DFT results

LDA run on fluorite-type NiSi2 finished: mean density of states in a window of roughly ±0.2 eV centred on EF = 0.301 states/eV per atom, mean magnitude of the group velocity on the Fermi surface = 6.972 10⁵ m/s
WC run on rhombohedral YAlN2 in R-3m finished: ΔEf = -1.39 eV per atom
PBEsol run on orthorhombic ordered W0.5Mo0.5N in Pmm2, +2% axial strain in the [100] direction finished: mean magnitude of the group velocity on the Fermi surface = 5.341 10⁵ m/s
LDA run on trigonal ordered Hf0.5Zr0.5Se2 in P-3m1 (remark: without LO-TO splitting) finished: ω_max(Γ) = 261 cm⁻¹
PBE run on tetragonal Ti5CN4 in I4/m, biaxially strained by +1.6% in the (001) plane, cell otherwise fixed finished: mean density of states in a window of roughly ±0.2 eV centred on EF = 0.410 states/eV per atom, strain-induced change in total energy = 9.615 meV per atom, average in-plane stress (tensile positive) = 9.559 GPa
RPBE run on Zr3Si3N8 in P-6 finished: computed Eg = 2.15 eV
PET-OMAD-S (machine-learned potential) run on trigonal GeSi5 in P3m1, +1% axial strain in the [0001] direction finished: strain-induced change in total energy = 0.992 meV per atom, axial stress under uniaxial loading (tensile positive) = 1.513 GPa
SevenNet-0 (machine-learned potential) run on CaCdSi2O6 in C2/c finished: ΔEf = -2.59 eV per atom
PBE run on rhombohedral ordered Sn0.5Ge0.5C4 in R3m finished: V/N = 8.9 Å^3/atom
PBE run on Nb7Ni6 in R-3m, +1% biaxial strain in the (0001) plane finished: computed Eg = 0.00 eV
PBE run on tetragonal ordered Sn0.5Si0.5C in I-42d finished: Voigt–Reuss–Hill shear modulus = 126.5 GPa, polycrystalline Young's modulus (Hill) = 302.3 GPa, single-crystal elastic constant C11 = 283.2 GPa, single-crystal elastic constant C12 = 103.1 GPa, single-crystal elastic constant C13 = 110.2 GPa
PBEsol run on ZnSiO3 in Imm2, started as Cm finished: ΔEf = -2.17 eV per atom; vs experiment: ZnSiO3 (phase not stated): formation enthalpy = -1260 kJ/mol (298 K)
LDA run on rhombohedral PbSiCSn in R3m, under an applied pressure of 1.5 GPa finished: V/N = 19.6 Å^3/atom
PBE run on tetragonal Na2TaBiO6 in P4/mmm, +2% axial strain in the [100] direction finished: computed Eg = 0.00 eV
PBEsol run on tetragonal AgYSi2O6 in P4/mmm, under an applied pressure of 4 GPa finished: Voigt–Reuss–Hill shear modulus = 143.9 GPa, polycrystalline Young's modulus (Hill) = 365.5 GPa, single-crystal elastic constant C11 = 410.1 GPa, single-crystal elastic constant C12 = 176.6 GPa, single-crystal elastic constant C13 = 207.2 GPa
HSE06@PBE run on BiSbTe3, 2D sheet finished: ionization energy = 5.24 eV